We ran DFT-PBE on ordered EuHg0.5Cd0.5 (#225) and found that its average band velocity magnitude at EF is 2.410 10⁵ m/s and its maximum spin magnetic moment on a single atom is 6.591 Bohr magnetons.
We ran DFT-PBE on Mo1 Nb1 O8 V2 (#65) (+1% biaxial strain in the (100) plane) and found that its cell length a is 6.610 Å, its unit-cell parameter b is 6.831 Å, its length of lattice vector c is 5.878 Å, its crystal density is 5.240 g cm⁻³, its mean nearest-neighbour distance is 1.985 Å and its minimum first-shell distance around O is 1.959 Å.
When Cr1 N3 Nb1 Zr1 (#107) is calculated with DFT-PBE, the formation enthalpy is -1.01 eV atom⁻¹.
We ran DFT-r2SCAN on Al6 Ir2 Pt1 (#47) (-0.5% biaxial strain in the (001) plane) and found that its electronic density of states near the Fermi level (within about 0.2 eV) is 0.358 states/eV per atom.
When CoCuSn2 (P-3m1) (-0.5% biaxial strain in the (11-20) plane) is calculated with DFT-r2SCAN, the electronic density of states near the Fermi level (within about 0.2 eV) is 0.596 states/eV per atom, the average band velocity magnitude at EF is 5.819 10⁵ m/s, the strain-induced change in total energy is 0.487 meV atom⁻¹ and the avg. in-plane stress (+ = tension) is -0.766 GPa.
When Pt10PbSnSi2 (Pmmm) (+1.8% shear strain between [100] and [010]) is calculated with DFT-PBEsol, the electronic density of states near the Fermi level (within about 0.4 eV) is 0.219 states/eV per atom, the strain-induced change in total energy is 0.987 meV atom⁻¹ and the shear stress is 1.110 GPa.
When Al2NP (P-4m2) (+0.8% biaxial strain in the (110) plane) is calculated with PET-OMAD-S (machine-learned potential), the average volume per atom is 14.9 Å^3/atom.
When AlB2-type ThAl2 (+2.4% uniaxial strain along [0001], other dimensions held) is calculated with MACE-MPA-0 (machine-learned potential), the lowest q = 0 optical phonon frequency ν_opt (minus sign if imaginary) is 135.9 cm-1.